gas-phase ligand exchange between Ir(acac)(CO)₂ and SiH₂I₂ forming IrI(CO)₂ and SiH₂IOC(CH₃)(CHC(CH₃)(O)), acac: acetylacetonate by PBE0-D3(BJ)//ωB97X-D3(BJ) (remark: not checked against measurements) -> ΔH_rxn at 298 K 64.7 kJ mol⁻¹
amorphous SiO2 with 4.1 OH per nm², band of the bend of OH bonded to Si (mixed with the Si-O stretch of OH bonded to Si; motion of the slab's own bonds; the higher in wavenumber of 2 such; 2 modes per cell) at the reacting site before the step O-H* + O-SiCl3* → (O)2SiCl2* + HCl (earlier: SiCl4 binds at O-H and loses Cl as HCl), 1.5 nm² cell by PBEsol (remark: such values missed their lab check in r2SCAN+rVV10; one small patch, and a learned potential made the glass) -> intensity-weighted ⟨ν̃_harm⟩ 1034 1/cm
amorphous WO3 with 4.1 OH per nm² (a model of tungsten's native oxide), carrying the product of Mo(CO)6 → Mo(CO)5* + CO, H2 adsorbed, lateral cell area 1.46 nm², under 10 Pa of gas by transition-state theory on rev-vdW-DF2//r2SCAN+rVV10 (remark: not checked against measurements; one patch of a glass that a learned potential made; the precursor's own reaction is doubtful) -> base-10 logarithm of the equilibrium fractional coverage of the intact adsorbate at 250 °C, without reactions -7.4
bare W(110) surface, reaction Ru(dmbd)(CO)3 → Ru(dmbd)(CO)2* + CO* (dissociative adsorption; dmbd = 2,3-dimethylbutadiene), 1.13 nm² supercell by transition-state theory on r2SCAN+rVV10 (remark: this method missed its lab check on barriers) -> log10(k/s⁻¹) from the adsorbed state at 100 °C 3.6, log10(k/s⁻¹) from the adsorbed state at 200 °C 5.6, log10(k/s⁻¹) from the adsorbed state at 300 °C 6.9, log10(k/s⁻¹) from the adsorbed state at 400 °C 7.8